{"compound": "cubic Mo₃Al", "space_group": "Pm3̄n, no. 223", "system": "Arᵢ, Ar dissolved from Ar gas into its most stable position, adjacent to 3 Mo and 2 Al", "method": "PBEsol on rescaled r2SCAN geometries", "remark": "not checked against measurements", "solution energy (without zero-point energy) [eV]": 12.00, "solution energy (with zero-point energy from r2SCAN) [eV]": 12.06}
{"compound": "cubic OsAl", "space_group": "Pm3̄m, no. 221", "system": "Pᵢ, most stable position, P coordination: 2 Al + 4 Os, P source: P2(g)", "method": "PBEsol on rescaled r2SCAN geometries", "remark": "not checked against measurements", "solution energy (without zero-point energy) [eV]": 2.44, "solution energy (with zero-point energy from r2SCAN) [eV]": 2.51}